DFT results

| Crystal | Symmetry | Case | Theory | Remark | Result |
|---|---|---|---|---|---|
| Ti2MnRh2CuGa2 | P-4m2, no. 115 | Rh_Cu×, 32-atom simulation cell | r2SCAN+rVV10 | - | density of states within about 0.4 eV of the Fermi level 0.353 states/eV per atom |
| Mo4Ge3Si5 | P4mm | neutral Mo-on-Ge antisite (site 3 of 3), 48-atom cell | HSEsol | - | density of states within about 0.4 eV of the Fermi level 0.175 states/eV per atom |
| Sc8Te3Se | Amm2, no. 38 | - | r2SCAN meta-GGA | - | density of states within about 0.4 eV of the Fermi level 0.822 states/eV per atom; energy of mixing from Sc2Te and Sc2Se in the I4/mmm structure 14.51 meV/atom |
| MgGa6Al | P4/mmm, no. 123 | Sn_Ga (next to 8 Ga and 4 Mg), 16.7% Sn substitution | r2SCAN-L | - | density of states within about 0.4 eV of the Fermi level 0.390 states/eV per atom |
| HfCoSi | Pnma, no. 62 | Ag_Hf, 1/8 substitution | HSE06 hybrid DFT | - | density of states within about 0.4 eV of the Fermi level 0.392 states/eV per atom |
| Hf2Ni12Si7 | P-3, no. 147 | Ga_Si (6-fold site), 1/14 substitution | HISS | doubtful: the average over energy may be far from the value at the Fermi level itself, and can even change the other way | density of states within about 0.4 eV of the Fermi level 0.299 states/eV per atom |
| Ti4MoAl3 | Cm, no. 8 | Pb_Al (next to 4 Al, 2 Mo and 6 Ti), 1/15 substitution | HSE06 hybrid DFT | - | density of states within about 0.4 eV of the Fermi level 0.533 states/eV per atom |
| BaBi4O6Br2 | I4/mmm, no. 139 | N_O (next to 2 Bi), 1/12 substitution | r2SCAN+D3(BJ) | - | density of states within about 0.4 eV of the Fermi level 0.148 states/eV per atom |
| Eu2SO6 | C2/c, no. 15 | H_i×, 36-atom simulation cell | HSE06 hybrid DFT | doubtful: the run may have ended in a false, metastable or unconverged electronic or spin state | density of states within about 0.4 eV of the Fermi level 0.234 states/eV per atom; largest spin moment on one atom 6.144 μB |
| ZrTa2N4 | Cmcm, no. 63 | V_N× (next to 2 Ta and 2 Zr), 42-atom simulation cell | r2SCAN+SOC | - | density of states within about 0.4 eV of the Fermi level 0.337 states/eV per atom |
| Sr2AuAg3Al4 | P-4m2, no. 115 | V_Al× (site 2 of 3), 30-atom simulation cell | HSE06 hybrid DFT | - | density of states within about 0.4 eV of the Fermi level 0.423 states/eV per atom |
| θ-tantalum(III) nitride | - | Al_Ta, 1/18 substitution | SG4 | - | density of states within about 0.4 eV of the Fermi level 0.265 states/eV per atom |